Computed values

HSE06 ΔSCF on r2SCAN+rVV10 geometries gives a surface Ga atom (bonded to 5 O; 4.4 Å below the adsorbate-free surface's top heavy atom) beside intact adsorbed Si2Cl6 on non-crystalline InGaZnO<sub>4</sub> carrying 6.9 OH per nm² of surface (surface coverage 0.86 nm⁻²) (remark: its lab check passed, but had no case like this; one small patch, and a learned potential made the glass; the surface is metastable, as it has a lower form; its calibration, in a metal, may not carry over; at best metastable, as a reacted form is lower; a bond of the surface opens) an E<sub>B</sub>(Ga 2p3/2) (adsorbate-free surface E<sub>vac</sub> = 0, calibrated to one experimental line) of 1121.81 eV. HSE06 ΔSCF on r2SCAN+rVV10 geometries predicts that a Ga atom (bonded to 3 C, and to O of the surface) of intact adsorbed GaEt3 on hydroxylated monoclinic HfO2(-111), with 2.3 terminal OH and 2.3 bridging OH per nm² (coverage 0.76 per nm²) (remark: its lab check passed, but had no case like this; its calibration, in a metal, may not carry over) has an E<sub>B</sub>(Ga 2p3/2) (adsorbate-free surface E<sub>vac</sub> = 0, calibrated to one experimental line) of 1120.97 eV. PBEsol ΔSCF on r2SCAN+rVV10 geometries gives a Ga atom (bonded to O of the surface) of reacted GaMe (split into GaHO (with OH from the slab, with no bond to the surface) and CH3 (on Si)) on hydroxylated α-cristobalite SiO<sub>2</sub>(101) (single silanols, 4.9 OH/nm²) (surface coverage 0.61 nm⁻²) (remark: its lab check passed, but had no case like this; its calibration, in a metal, may not carry over; other products may be lower) an E<sub>B</sub>(Ga 2p3/2) (adsorbate-free surface E<sub>vac</sub> = 0, calibrated to one experimental line) of 1123.86 eV. HSE06 ΔSCF on r2SCAN+rVV10 geometries predicts that a surface Ga atom (bonded to 3 As, and to N of the adsorbate; 0.1 Å below the adsorbate-free surface's top heavy atom) beside the adsorbed product of the step SiMe3(NMe2) → SiMe3* + NMe2* on clean GaAs(110) (surface coverage 0.74 nm⁻²) (remark: its lab check passed, but had no case like this; its calibration, in a metal, may not carry over; the product may have lower forms) has an E<sub>B</sub>(Ga 2p3/2) (adsorbate-free surface E<sub>vac</sub> = 0, calibrated to one experimental line) of 1121.51 eV. HSE06 ΔSCF on r2SCAN+rVV10 geometries gives a Ga atom (in C2H6Ga; bonded to 2 C, and to 2 O of the surface) of the adsorbed product of the step O-H* + GaMe3 → O-GaMe2* + CH4 on hydroxylated α-Al2O3(0001), with 15.3 bridging OH per nm² (coverage 0.73 per nm²) (remark: its lab check passed, but had no case like this; its calibration, in a metal, may not carry over; the product may have lower forms) an E<sub>B</sub>(Ga 2p3/2) (adsorbate-free surface E<sub>vac</sub> = 0, calibrated to one experimental line) of 1121.34 eV. PBEsol ΔSCF on r2SCAN+rVV10 geometries predicts that a Ga atom (in C2H6Ga; bonded to 2 C, and to Ge of the surface) of reacted GaMe3 (split into C2H6Ga (on Ge) and CH3 (on Si)) on Si<sub>0.5</sub>Ge<sub>0.5</sub>(100)(2×1) surface with one hydrogen atom bonded to each end of every dimer (surface coverage 0.82 nm⁻²) (remark: its lab check passed, but had no case like this; one random arrangement of the alloy; its calibration, in a metal, may not carry over; other products may be lower) has an E<sub>B</sub>(Ga 2p3/2) (adsorbate-free surface E<sub>vac</sub> = 0, calibrated to one experimental line) of 1121.87 eV. PBEsol ΔSCF on r2SCAN+rVV10 geometries gives a surface Ga atom (bonded to 3 O, and to Cl of the adsorbate; 0.1 Å below the adsorbate-free surface's top heavy atom; one of 2 alike) beside the adsorbed product of the step HfCl4 → HfCl3* + Cl* on bare β-Ga2O3(010) (coverage 0.73 per nm²) (remark: its lab check passed, but had no case like this; the surface is metastable, as it has a lower form; its calibration, in a metal, may not carry over; the product may have lower forms) an E<sub>B</sub>(Ga 2p3/2) (adsorbate-free surface E<sub>vac</sub> = 0, calibrated to one experimental line) of 1123.54 eV. r2SCAN ΔSCF on r2SCAN+rVV10 geometries gives a Ga atom (bonded to 3 C, and to 3 Mo of the surface) of intact adsorbed GaMe3 on Mo(110) (clean surface) (surface coverage 0.89 nm⁻²) (remark: its lab check passed, but had no case like this; its calibration, in a metal, may not carry over; at best metastable, as a reacted form is lower) a Ga 2p3/2 core-level binding energy relative to E<sub>F</sub> (calibrated against one experimental peak) of 1116.17 eV.